First-principles data

Within HSE06 band edges on the r²SCAN+rVV10 line-up, a ferroelectric o-phase (Pca21) ZrO<sub>2</sub> (001) layer between two grounded W (110) contacts (8 cation planes thick, bcc W strained to fit the film, abrupt single-domain model, polarization counted from cubic fluorite, with 1/2 H added for each outermost cation at its top interface, polarized toward the top interface) (remark: this method missed its lab check) is found to have an electron barrier (interface that the polarization points away from) of 1.98 eV, an electron barrier (interface that the polarization points toward) of 2.13 eV, a hole barrier (interface that the polarization points away from) of 3.57 eV and a hole barrier (interface that the polarization points toward) of 3.42 eV. Within HSE06 band edges on the r²SCAN+rVV10 line-up, a ferroelectric o-phase (Pca21) HfO<sub>2</sub> (001) layer between two grounded Ti-terminated TiN (111) contacts (8 cation planes thick, rock-salt TiN strained to fit the film, abrupt single-domain model, polarization counted from cubic fluorite, with 1/2 O removed and 1/2 N added for each outermost cation at its top interface, polarized away from the top interface) (remark: this method missed its lab check) is found to have an electron barrier (interface that the polarization points away from) of 1.97 eV, an electron barrier (interface that the polarization points toward) of 1.70 eV, a hole barrier (interface that the polarization points away from) of 4.17 eV and a hole barrier (interface that the polarization points toward) of 4.43 eV. a shorted capacitor of polar (Pca21) HfO2 (111) between Ru(0001) electrodes (6 cation planes thick, hcp Ru strained to fit the film, abrupt single-domain model, polarization counted from cubic fluorite, with 1/2 F added for each outermost cation at its top interface, polarized away from the top interface) was studied in PBEsol on r²SCAN+rVV10 geometries (remark: the same calculation in HSE06 missed its lab check), where its electron barrier (interface that the polarization points away from) equals 2.29 eV, its electron barrier (interface that the polarization points toward) equals 2.06 eV, its hole barrier (interface that the polarization points away from) equals 2.07 eV and its hole barrier (interface that the polarization points toward) equals 2.30 eV. a shorted parallel-plate capacitor made of (0001)-oriented WZ Zn<sub>0.67</sub>Mg<sub>0.33</sub>O and (111)-oriented, nitrogen-terminated ZrN electrodes (8 cation planes thick, ordered alloy with zigzag chains of the rarer cation, rock-salt ZrN strained to fit the film, abrupt single-domain model) was studied in RPBE on r²SCAN+rVV10 geometries (remark: the same calculation in HSE06 missed its lab check; an electrode reconstructed; a band edge is near the Fermi level in r2SCAN+rVV10, so carriers may spill into the film), where its electron barrier (interface that the polarization points away from) equals 0.70 eV, its electron barrier (interface that the polarization points toward) equals 0.13 eV, its hole barrier (interface that the polarization points away from) equals 1.15 eV and its hole barrier (interface that the polarization points toward) equals 1.72 eV.